DFT results

Zr2N3H2 in R-3m by r²SCAN+D4 → density 5.15 g/cm3, decomposition energy (negative if stable) 68 meV/atom, DOS at E_F 0.15 per eV per atom
NiAl6TiO12 in R3 by r²SCAN → heat of formation -3.08 eV/atom
Gd2Ge2O7 in P41212 by r²SCAN → shear modulus μ 54 GPa, Young's modulus 144 GPa
NaSc3Ga4Hf2N10 in P3m1 by r²SCAN → shear modulus μ 109 GPa, Young's modulus 270 GPa
TcGa2Al in P42/mnm by r²SCAN → calculated band gap 0.00 eV
K2Ag(HF2)I2 in C2221, (001) surface by r²SCAN+rVV10 → specific surface energy 0.21 J m-2
La2MgTe3Se in Pnma by r²SCAN → net magnetization 0.00 μ_B/atom
TiV9O25 in P1 by r²SCAN+U → volume per atom 13.0 Å3/atom
Sc2Zr3C3O3 in P21/m by r²SCAN → volume per atom 12.3 Å3/atom
K3Mg2F7 in I4/mmm by EOM-CCSD → EOM-CCSD average energy of the F-centre absorption band 3.98 eV, EOM-CCSD energy of the lowest component of the F-centre absorption band 3.84 eV, F-centre absorption band splitting by equation-of-motion CCSD 0.41 eV
InZr2S3 in P-6m2 by r²SCAN (remark: the magnetic order is undecided) → net magnetization 0.12 μ_B/atom
CsCl-type RuSi in Pm-3m by r²SCAN+rVV10 → density 8.72 g/cm3, decomposition energy (negative if stable) -74 meV/atom, cohesive energy per atom 6.42 eV/atom, DOS at E_F 0.12 per eV per atom; vs experiment: density = 8.5 g/cm³ (β, B2)
Pd8Au7In3 in Cmmm by HSE06 → calculated band gap 0.00 eV
SrFeIr3In2Ge4 in Cm by r²SCAN → net magnetization 0.00 μ_B/atom
Mg2As2O7 in P21/c by r²SCAN → decomposition energy (negative if stable) -7 meV/atom
(001) RhNb2O6 surface in P42/mnm by r²SCAN → WF 5.47 eV
Sr7Si21N32 in Pm, neutral vacancy on the silicon sublattice (V(Si)), at the Si-rich extreme by r²SCAN → E_f 0.59 eV
(H2S)2(As4S4) in P-1 by r²SCAN+rVV10 → density 2.80 g/cm3, decomposition energy (negative if stable) 13 meV/atom, cohesive energy per atom 3.02 eV/atom
Sr11Sb4Te5 in Cc by HSE06 → calculated band gap 2.06 eV
La4NiAg in F-43m, (100) surface, no spin by r²SCAN → specific surface energy 0.85 J m-2
Li2Ti4N5 in C2/m by r²SCAN → elongation of the equilibrium morphology 1.23, flatness of the Wulff construction 1.05, largest {hkl} Wulff area fraction 51 %, weighted surface energy of the Wulff shape 1.27 J m-2, formation energy ΔE_f for a 5 nm crystallite -1.394 eV/atom, sphericity of the equilibrium crystal shape 0.85
NiPt2Si6 in P-3m1 by r²SCAN → net magnetization 0.00 μ_B/atom
HfTa2Au in P4/nmm by r²SCAN → shear modulus μ 51 GPa, Young's modulus 139 GPa
Ba6V3SbO16 in R3m by r²SCAN → volume per atom 16.3 Å3/atom